First-principles data

[HSE06 on r²SCAN geometries] amorphous In-Ga-Zn-O (In:Ga:Zn = 1:2:1), O atom (bonded to 1 In and 2 Ga; 2.69 Å from the defect) at an O vacancy (charge +2; the missing O was bonded to 1 In, 1 Ga and 2 Zn; nearest metals Ga at 2.5 Å, In at 2.6 Å, Zn at 2.6 Å, Zn at 3.4 Å and Ga at 3.5 Å) (remark: such values missed their lab check; a learned potential made the glass): C_Q (e²qQ/h) of ¹⁷O = 4.89 MHz
[LAK on r²SCAN geometries] amorphous In-Ga-Zn-O (In:Ga:Zn = 2:3:1), O atom (bonded to 1 In, 1 Ga and 2 Zn; to 1 Ga and 2 Zn without the defect; 3.22 Å from the defect) at an O vacancy holding two H (charge +2; as one H on metal and a hydroxyl; the missing O was bonded to 2 In and 1 Ga; nearest metals Ga at 1.8 Å, In at 2.1 Å, In at 2.5 Å, Ga at 2.9 Å and Zn at 3.1 Å) (remark: such values missed their lab check; a learned potential made the glass): C_Q (e²qQ/h) of ¹⁷O = 2.07 MHz
[LAK on r²SCAN geometries] amorphous In-Ga-Zn-O (In:Ga:Zn = 1:1:4), O atom (bonded to 1 In, 1 Ga and 2 Zn; 3.16 Å from the defect) at an O vacancy with one H 2.1 Å away (charge -1; as H on metal; the missing O was bonded to 1 Ga and 2 Zn; the metals nearest to the vacant site are Ga at 1.5 Å, Zn at 1.6 Å, Zn at 1.9 Å, Ga at 3.3 Å and Zn at 3.4 Å) (remark: such values missed their lab check; a learned potential made the glass; it may ionize in a larger cell; metals trap two of the electrons, and in HSE06 such forms are almost never as stable as charge +1): C_Q (e²qQ/h) of ¹⁷O = -2.23 MHz
[r2SCAN] amorphous gallium-zinc oxide (1:2 Ga:Zn), O atom (bonded to 1 Ga and 3 Zn; 3.58 Å from the defect) at an O vacancy holding one H (charge -1; as H on metal; the missing O was bonded to 4 Zn; nearest metals Zn at 1.7 Å, Zn at 2.0 Å, Zn at 2.3 Å, Zn at 2.7 Å and Zn at 3.3 Å) (remark: such values missed their lab check; a learned potential made the glass; it may ionize in a larger cell; metals trap two of the electrons, and in HSE06 such forms are almost never as stable as charge +1; includes a lasting rearrangement of the glass): C_Q (e²qQ/h) of ¹⁷O = 1.93 MHz, η (EFG) = 0.19
[HSE06 on r²SCAN geometries] amorphous gallium-zinc oxide (2:1 Ga:Zn), O atom (bonded to 3 Ga and 1 Zn; 3.79 Å from the defect) at interstitial H (charge +1; as a hydroxyl; nearest metals Ga at 2.3 Å, Zn at 2.6 Å, Zn at 2.6 Å, Ga at 3.1 Å and Zn at 3.1 Å) (remark: such values missed their lab check; a learned potential made the glass; the sign means little, as η is near 1): C_Q (e²qQ/h) of ¹⁷O = 2.58 MHz
[LAK on r²SCAN geometries] amorphous In-Zn oxide (In:Zn = 1:5), O atom (bonded to 4 Zn; 2.99 Å from the defect) at interstitial H (charge -1; as H on metal; nearest metals Zn at 1.7 Å, In at 1.9 Å, Zn at 2.7 Å, Zn at 2.8 Å and Zn at 3.0 Å) (remark: such values missed their lab check; a learned potential made the glass; usually not the lowest form at this charge; includes a lasting rearrangement of the glass): C_Q (e²qQ/h) of ¹⁷O = 2.49 MHz
[HSE06 on r²SCAN geometries] amorphous indium-gallium oxide (2:1 In:Ga), O atom (bonded to 3 In and 1 Ga; 3.90 Å from the defect) at interstitial H (charge -1; as a hydroxyl; nearest metals In at 2.6 Å, In at 2.6 Å, In at 2.8 Å, In at 2.9 Å and In at 3.3 Å) (remark: such values missed their lab check; a learned potential made the glass; metals trap two of the electrons, and in HSE06 such forms are almost never as stable as charge +1): C_Q (e²qQ/h) of ¹⁷O = -1.03 MHz
[LAK on r²SCAN geometries] amorphous indium-gallium oxide (1:2 In:Ga), O atom (bonded to 1 In and 2 Ga; to 1 In and 3 Ga without the defect; 2.21 Å from the defect) at an O vacancy (charge +2; the missing O was bonded to 1 In and 2 Ga; nearest metals Ga at 2.1 Å, Ga at 2.2 Å, In at 2.9 Å, In at 3.3 Å and Ga at 3.4 Å) (remark: such values missed their lab check; a learned potential made the glass): C_Q (e²qQ/h) of ¹⁷O = -3.49 MHz
[r2SCAN] low-density amorphous InGaZnO4 (5.24 g/cm³), O atom (bonded to 2 Ga and 1 Zn; to 2 Ga and 2 Zn without the defect; 3.95 Å from the defect) at interstitial H (charge +1; as a hydroxyl; nearest metals Zn at 2.5 Å, Zn at 2.6 Å, Ga at 3.3 Å, Zn at 3.4 Å and In at 3.4 Å) (remark: such values missed their lab check; a learned potential made the glass; includes a lasting rearrangement of the glass): C_Q (e²qQ/h) of ¹⁷O = 4.35 MHz, η (EFG) = 0.87
[LAK on r²SCAN geometries] amorphous indium-gallium oxide (1:5 In:Ga), O atom (bonded to 1 In and 2 Ga; to 1 In and 3 Ga without the defect; 2.66 Å from the defect) at an O vacancy holding one H (charge -1; as H on metal; the missing O was bonded to 3 Ga; nearest metals Ga at 2.0 Å, Ga at 2.2 Å, Ga at 2.2 Å, Ga at 3.4 Å and In at 3.5 Å) (remark: such values missed their lab check; a learned potential made the glass; it may ionize in a larger cell; metals trap two of the electrons, and in HSE06 such forms are almost never as stable as charge +1): C_Q (e²qQ/h) of ¹⁷O = 5.82 MHz
[HSE06 on r²SCAN geometries] amorphous In-Zn oxide (In:Zn = 1:3), O atom (bonded to 1 In and 3 Zn; 3.54 Å from the defect) at interstitial H (charge -1; as H on metal; nearest metals Zn at 1.6 Å, Zn at 1.7 Å, Zn at 2.8 Å, Zn at 3.1 Å and Zn at 3.2 Å) (remark: such values missed their lab check; a learned potential made the glass; usually not the lowest form at this charge; includes a lasting rearrangement of the glass): C_Q (e²qQ/h) of ¹⁷O = 2.68 MHz
[LAK on r²SCAN geometries] amorphous Ga2O3, O atom (bonded to 3 Ga; 2.87 Å from the defect) at interstitial H (charge -1; as a hydroxyl; nearest metals Ga at 2.4 Å, Ga at 2.5 Å, Ga at 2.7 Å, Ga at 2.7 Å and Ga at 2.8 Å) (remark: such values missed their lab check; a learned potential made the glass; metals trap two of the electrons): C_Q (e²qQ/h) of ¹⁷O = 3.73 MHz
[r2SCAN] amorphous indium-zinc oxide (2:1 In:Zn), O atom (bonded to 2 In and 2 Zn; 3.12 Å from the defect) at interstitial H (charge -1; as H on metal; nearest metals Zn at 1.7 Å, In at 2.1 Å, In at 2.2 Å, In at 3.0 Å and In at 3.0 Å) (remark: such values missed their lab check; a learned potential made the glass; usually not the lowest form at this charge): C_Q (e²qQ/h) of ¹⁷O = -3.13 MHz, η (EFG) = 0.41
[LAK on r²SCAN geometries] amorphous indium-zinc oxide (1:2 In:Zn), O atom (bonded to 3 In and 1 Zn at 2.05 to 2.24 Å), defect-free, quenched sample 5 (remark: such values missed their lab check; a learned potential made the glass): C_Q (e²qQ/h) of ¹⁷O = 1.19 MHz
[r²SCAN with semicore states] amorphous In2O3, O atom (bonded to 3 In at 2.02 to 2.15 Å), defect-free, quenched sample 6 (remark: such values missed their lab check; a learned potential made the glass): C_Q (e²qQ/h) of ¹⁷O = 4.33 MHz
[LAK on r²SCAN geometries] amorphous In-Ga-Zn oxide (In:Ga:Zn = 2:1:3), O atom (bonded to 1 In, 1 Ga and 1 Zn; 1.89 Å from the defect) at interstitial H (charge +1; as a hydroxyl; nearest metals Zn at 2.4 Å, Zn at 2.5 Å, Zn at 2.6 Å, Ga at 2.9 Å and Zn at 3.2 Å) (remark: such values missed their lab check; a learned potential made the glass; includes a lasting rearrangement of the glass): C_Q (e²qQ/h) of ¹⁷O = -3.04 MHz
[HSE06 on r²SCAN geometries] amorphous In-Ga-Zn-O (In:Ga:Zn = 10:1:1), O atom (neighbours In at 2.05 Å (which has 5 O), In at 2.07 Å (6 O), In at 2.13 Å (6 O); 3.35 Å from the defect) at an O vacancy holding one H (charge +1; as H on metal; the missing O was bonded to 2 In and 1 Ga; nearest metals Ga at 2.0 Å, In at 2.3 Å, In at 2.7 Å, Zn at 3.7 Å and Ga at 3.8 Å) (remark: such values missed their lab check; a learned potential made the glass): C_Q (e²qQ/h) of ¹⁷O = 6.05 MHz, η (EFG) = 0.45
[r²SCAN with semicore states] amorphous gallium-zinc oxide (5:1 Ga:Zn), O atom (bonded to 3 Ga at 1.82 to 1.91 Å), defect-free, quenched sample 5 (remark: such values missed their lab check; a learned potential made the glass): C_Q (e²qQ/h) of ¹⁷O = 6.13 MHz
[r2SCAN] amorphous In-Ga-Zn oxide (In:Ga:Zn = 3:2:1), O atom (bonded to 2 In and 1 Ga; 3.37 Å from the defect) at an O vacancy (charge 0; the missing O was bonded to 1 In, 1 Ga and 2 Zn; nearest metals In at 1.7 Å, Zn at 1.9 Å, Zn at 2.2 Å, Ga at 2.6 Å and In at 3.6 Å) (remark: such values missed their lab check; a learned potential made the glass; includes a lasting rearrangement of the glass): C_Q (e²qQ/h) of ¹⁷O = 3.32 MHz, η (EFG) = 0.26
[r2SCAN] amorphous indium-gallium oxide (1:1 In:Ga), O atom (bonded to 1 In and 2 Ga; 3.63 Å from the defect) at interstitial H (charge +1; as a hydroxyl; nearest metals Ga at 2.4 Å, Ga at 2.7 Å, In at 2.8 Å, In at 2.8 Å and In at 2.8 Å) (remark: such values missed their lab check; a learned potential made the glass): C_Q (e²qQ/h) of ¹⁷O = 3.98 MHz, η (EFG) = 0.47
[r2SCAN] amorphous In-Ga-Zn oxide (In:Ga:Zn = 5:1:3), O atom (bonded to 2 In and 2 Zn; 3.54 Å from the defect) at an O vacancy holding two H (charge +2; as one H on metal and a hydroxyl; the missing O was bonded to 2 In, 1 Ga and 1 Zn; nearest metals In at 2.2 Å, Zn at 2.2 Å, In at 2.3 Å, Ga at 2.3 Å and In at 3.4 Å) (remark: such values missed their lab check; a learned potential made the glass): C_Q (e²qQ/h) of ¹⁷O = -2.62 MHz, η (EFG) = 0.61
[LAK on r²SCAN geometries] amorphous indium-zinc oxide (5:1 In:Zn), O atom (bonded to 4 In; 3.94 Å from the defect) at interstitial H (charge -1; as a hydroxyl; nearest metals Zn at 2.4 Å, In at 2.6 Å, In at 2.6 Å, In at 2.7 Å and In at 2.9 Å) (remark: such values missed their lab check; a learned potential made the glass; metals trap two of the electrons, and in HSE06 such forms are almost never as stable as charge +1; includes a lasting rearrangement of the glass): C_Q (e²qQ/h) of ¹⁷O = 1.90 MHz
[HSE06 on r²SCAN geometries] amorphous In-Ga-Zn-O (In:Ga:Zn = 5:1:6), O atom (neighbours Ga at 1.86 Å (which has 4 O), In at 2.13 Å (4 O), In at 2.19 Å (5 O); 1.49 Å from the defect) at an O vacancy (charge +2; the missing O was bonded to 2 In and 1 Ga; nearest metals Ga at 1.8 Å, In at 2.4 Å, In at 2.6 Å, Zn at 3.2 Å and In at 3.5 Å) (remark: such values missed their lab check; a learned potential made the glass): C_Q (e²qQ/h) of ¹⁷O = 6.14 MHz, η (EFG) = 0.28
[r2SCAN] amorphous In-Ga-Zn-O (In:Ga:Zn = 4:1:1), O atom (bonded to 4 In; 2.85 Å from the defect) at an O vacancy holding one H (charge -1; as H on metal; the missing O was bonded to 4 In; nearest metals In at 1.9 Å, In at 1.9 Å, In at 2.2 Å, In at 2.7 Å and In at 3.9 Å) (remark: such values missed their lab check; a learned potential made the glass; it may ionize in a larger cell; metals trap two of the electrons, and in HSE06 such forms are almost never as stable as charge +1): C_Q (e²qQ/h) of ¹⁷O = 3.56 MHz, η (EFG) = 0.44
[LAK on r²SCAN geometries] amorphous In-Ga-Zn oxide (In:Ga:Zn = 1:4:1), O atom (bonded to 1 In and 2 Ga at 1.87 to 2.13 Å), defect-free, quenched sample 5 (remark: such values missed their lab check; a learned potential made the glass): C_Q (e²qQ/h) of ¹⁷O = 5.53 MHz
[r2SCAN] amorphous gallium-zinc oxide (1:5 Ga:Zn), O atom (bonded to 4 Zn; 2.97 Å from the defect) at interstitial H (charge -1; as a hydroxyl; nearest metals Zn at 2.4 Å, Ga at 2.4 Å, Zn at 2.5 Å, Zn at 2.7 Å and Zn at 2.7 Å) (remark: such values missed their lab check; a learned potential made the glass; metals trap two of the electrons, and in HSE06 such forms are almost never as stable as charge +1; includes a lasting rearrangement of the glass): C_Q (e²qQ/h) of ¹⁷O = 3.12 MHz, η (EFG) = 0.35
[r2SCAN] amorphous In-Ga-Zn oxide (In:Ga:Zn = 1:1:2), O atom (bonded to 1 In, 1 Ga and 1 Zn; 3.40 Å from the defect) at an O vacancy (charge +2; the missing O was bonded to 2 In, 1 Ga and 1 Zn; nearest metals In at 2.3 Å, Zn at 2.5 Å, Ga at 2.8 Å, In at 2.8 Å and Ga at 3.0 Å) (remark: such values missed their lab check; a learned potential made the glass): C_Q (e²qQ/h) of ¹⁷O = 5.81 MHz, η (EFG) = 0.23
[LAK on r²SCAN geometries] amorphous indium-zinc oxide (1:1 In:Zn), O atom (bonded to 2 In and 2 Zn; 2.88 Å from the defect) at an O vacancy (charge +2; the missing O was bonded to 2 In and 2 Zn; nearest metals In at 2.2 Å, Zn at 2.3 Å, Zn at 2.5 Å, In at 2.7 Å and Zn at 2.9 Å) (remark: such values missed their lab check; a learned potential made the glass; includes a lasting rearrangement of the glass): C_Q (e²qQ/h) of ¹⁷O = -1.64 MHz
[LAK on r²SCAN geometries] amorphous In-Ga-Zn-O (In:Ga:Zn = 2:1:1), O atom (bonded to 2 In, 1 Ga and 1 Zn; 2.80 Å from the defect) at an O vacancy holding one H (charge -1; as H on metal; the missing O was bonded to 3 In and 1 Zn; nearest metals Zn at 1.7 Å, In at 1.9 Å, In at 2.0 Å, In at 2.4 Å and Ga at 3.7 Å) (remark: such values missed their lab check; a learned potential made the glass; it may ionize in a larger cell; metals trap two of the electrons, and in HSE06 such forms are almost never as stable as charge +1): C_Q (e²qQ/h) of ¹⁷O = 1.08 MHz
[LAK on r²SCAN geometries] amorphous indium-gallium oxide (3:1 In:Ga), O atom (bonded to 1 In and 2 Ga; 3.00 Å from the defect) at an O vacancy with one H 2.6 Å away (charge -1; as H on metal; the missing O was bonded to 3 In; the metals nearest to the vacant site are In at 1.6 Å, In at 2.2 Å, In at 2.5 Å, In at 2.8 Å and Ga at 3.0 Å) (remark: such values missed their lab check; a learned potential made the glass; it may ionize in a larger cell; metals trap two of the electrons, and in HSE06 such forms are almost never as stable as charge +1): C_Q (e²qQ/h) of ¹⁷O = 3.06 MHz
[r²SCAN with semicore states] amorphous gallium-zinc oxide (1:1 Ga:Zn), O atom (bonded to 2 Ga and 1 Zn at 1.83 to 1.95 Å) (the lower in coupling of 2 such), defect-free, quenched sample 3 (remark: such values missed their lab check; a learned potential made the glass): C_Q (e²qQ/h) of ¹⁷O = 4.00 MHz